Simulation summary

At the r2SCAN meta-GGA level, RhCaSi (P213) shows a magnetic moment of 0.00 μB/atom.
At the r2SCAN+rVV10 level, half-Heusler zirconium nickel tin (F-43m) shows a magnetic moment of 0.00 μB/atom.
According to DFT (PBE), Al2LaGe2 (P-3m1) has a magnetic moment of 0.00 μB/atom.
According to r2SCAN meta-GGA, In2La (Imma) has a magnetic moment of 0.13 μB/atom.